DFT results

Task: estimate the r2SCAN result for the Ba-Mg-Zn compound BaMg$_{11}$Zn (space group C2/m).
Answer: electric field gradient V$_{zz}$ at Ba 3.12 ×10²¹ V/m², η of the EFG at Ba 0.46, magnitude of the Ba quadrupole coupling constant 17.8 MHz, highest Ba NQR frequency 9.20 MHz, electric field gradient V$_{zz}$ at Zn 0.87 ×10²¹ V/m² and η of the EFG at Zn 0.91